Computed values

| compound | case | functional | remark | result |
|---|---|---|---|---|
| clean TiN(100) | reaction BuCHCH2 → C6H11* + H* (by C-H scission, on the surface's metal atoms; BuCHCH2 = 1-hexene), 1.16 nm² cell | RPBE//r2SCAN+rVV10 | r2SCAN+rVV10 missed its lab check on barriers; crowded by its periodic images | activation barrier (from the adsorbed state) 1.38 eV |
| amorphous SiO2 with 4.1 OH per nm² | reaction O-H* + O-Co(C5H5)* → (O)2Co* + CpH (later ligand exchange; following O-H* + CoCp2 → O-Co(C5H5)* + CpH; the grafted Co is bonded to one O and one OH of the surface), 1.45 nm² cell | r2SCAN+rVV10 | this method missed its lab check on barriers; a spin crossing wasn't calculated; one patch of a glass that a learned potential made | activation barrier 1.08 eV; reverse barrier (from the adsorbed products) 0.58 eV; overall barrier (largest rise from any state to a later one, desorption included) 1.83 eV |